Calculated properties

transition-state theory on r2SCAN+rVV10 run on Si(111) terminated with one Cl per outermost Si atom, etch step Cl2(g) → Cl (held as an anion, near the surface but with no covalent bond to it) + Cl (on its neighbour Si and the site's own Si), with the surface's Si-Si (the named bond) parted (the first reaction of Cl2 near the Si-Si back bond of (*Si)2SiCl2; once the site has reacted with 1 Cl2), surface unit cell of 1.15 nm² (remark: this method missed its lab check on barriers; an adsorbed atom starts beneath the surface; another bond may react more easily; includes the strain of a crowded layer) finished: base-10 logarithm of the forward rate per unoccupied site in s⁻¹, from the gas at 1 Torr, 25 °C = -15.8, base-10 logarithm of the forward rate per unoccupied site in s⁻¹, from the gas at 1 Torr, 250 °C = -7.9, base-10 logarithm of the forward rate per unoccupied site in s⁻¹, from the gas at 1 Torr, 600 °C = -3.5, log10 of the surface reaction rate constant in s⁻¹ at 25 °C, from the adsorbed state = -9.2, log10 of the surface reaction rate constant in s⁻¹ at 250 °C, from the adsorbed state = -0.2
r2SCAN + Boltzmann transport with a constant mean free path run on CaGa4 in I4/mmm, no. 139, relaxed using the r2SCAN functional (remark: this method missed its lab check; so anisotropic that a polycrystal's value can lie far from the mean) finished: apparent carrier density 1/(e·abs(⟨RH⟩)) at 295 K = 1.14 ×10²² cm⁻³, Hall mobility per nm of mean free path at 295 K = 2.56 cm²/Vs